Calculated properties

HSE06 hybrid DFT run on Ag4Sn2BiSb (space group F222) finished: calculated electronic band gap = 0.00 eV
HSE06 hybrid DFT run on PrNiSi (space group I41md) finished: calculated electronic band gap = 0.00 eV
HSEsol run on tetragonal TeI4 (space group No. 141), biaxially strained by -2.4% in the (001) plane (remark: doubtful: the step to a band edge, which was taken from another method's bands, may not hold here) finished: calculated electronic band gap = 2.32 eV
HSE06 hybrid DFT run on monoclinic Cd3HgS2Te2 (space group No. 6) finished: calculated electronic band gap = 0.62 eV
HSE06 hybrid DFT run on hexagonal BaGeTeO6 (space group No. 188) finished: calculated electronic band gap = 4.94 eV
DD-r2SCANH run on C8H10N2O3 (space group Cc), at 4 GPa finished: calculated electronic band gap = 4.51 eV
HSE06 hybrid DFT run on tetragonal FeCu3 (space group No. 139) finished: calculated electronic band gap = 0.00 eV
DD-PBE0 run on monoclinic C6H8N2O2 (space group No. 14), 6 GPa finished: calculated electronic band gap = 3.77 eV
HSE06 hybrid DFT run on tetragonal MgLa2Zn3Al4 (space group No. 115) finished: calculated electronic band gap = 0.00 eV
HISS run on Ti5Al2C3 MAX phase, uniaxial strain ε = +2% along [11-20] finished: calculated electronic band gap = 0.00 eV
DFT (PBEsol) run on IrMn (space group P4/mmm), +2.4% shear strain between [110] and [001] finished: calculated electronic band gap = 0.00 eV
HSE06+D3(BJ) run on rhombohedral In2S3 (space group No. 166) finished: calculated electronic band gap = 1.47 eV; vs experimental value: In2S3 (β, I41/amd): band gap 2.0 eV
HSE06 hybrid DFT run on hexagonal Hf3Pd2Al3 (space group No. 189), uniaxial strain ε = -1% along [1-100] finished: calculated electronic band gap = 0.00 eV
M05-2X run on triclinic C2H5N11O2 (space group No. 2), 3 GPa finished: calculated electronic band gap = 6.06 eV
r2SCAN meta-GGA run on tetragonal PdNiSn (space group No. 129) finished: calculated electronic band gap = 0.00 eV
WC run on monoclinic Rb3KHg2Pb2 (space group No. 6) (remark: doubtful: the gap is so narrow that the bands may be crossed or inverted) finished: calculated electronic band gap = 0.12 eV